Simulation summary

KSc6Zr2N9 (Cmmm) / r2SCAN meta-GGA / density: 4.33 g/cm³ / energy above competing phases: 147 meV/atom / cohesive energy: 6.23 eV/atom
Cs2LiMgAsSe (C2/m, monoclinic) / optB86b-vdW / density: 4.20 g/cm³ / energy above competing phases: 42 meV/atom
Pd38Zn6As (Amm2, orthorhombic) / DFT-LDA / density: 11.80 g/cm³ / energy above competing phases: 39 meV/atom / states at Fermi level: 1.21 per eV per atom
perovskite CaMoO3 / r2SCAN meta-GGA / density: 5.16 g/cm³ / energy above competing phases: 35 meV/atom / cohesive energy: 5.86 eV/atom / states at Fermi level: 0.25 per eV per atom; vs measured: density 5.171 g/cm³ (perovskite type, X-ray cell volume)
KW4N6 (Pmm2, orthorhombic) / r2SCAN meta-GGA / density: 10.19 g/cm³ / energy above competing phases: 42 meV/atom / cohesive energy: 6.11 eV/atom / states at Fermi level: 0.25 per eV per atom
YPa3N4 (P4/nmm, tetragonal) / GGA-PBEsol / density: 11.90 g/cm³ / energy above competing phases: 12 meV/atom / states at Fermi level: 0.58 per eV per atom
GaAl15C4O16 (Pm, monoclinic) / r2SCAN meta-GGA / density: 2.88 g/cm³ / energy above competing phases: 56 meV/atom / cohesive energy: 6.13 eV/atom
CaMgGe3 (Pm-3n, cubic) / r2SCAN meta-GGA / density: 4.24 g/cm³ / cohesive energy: 3.27 eV/atom / states at Fermi level: 0.366 per eV per atom
Ti3SnO8 (P2, monoclinic) / r2SCAN meta-GGA / density: 5.07 g/cm³ / energy above competing phases: 23 meV/atom / cohesive energy: 6.28 eV/atom
MgB12C2 (Imma, orthorhombic) / r²SCAN+rVV10 / density: 2.73 g/cm³ / energy above competing phases: -40 meV/atom / cohesive energy: 6.39 eV/atom
SrGa2Te4 (Cccm) / r²SCAN+rVV10 / density: 5.33 g/cm³ / energy above competing phases: -20 meV/atom / cohesive energy: 3.45 eV/atom
yttrium(III) sulfate (R-3c, rhombohedral) / r2SCAN meta-GGA / density: 2.66 g/cm³ / energy above competing phases: -106 meV/atom / cohesive energy: 5.33 eV/atom; vs measured: Y2(SO4)3 (phase not stated): density 2.606 g/cm³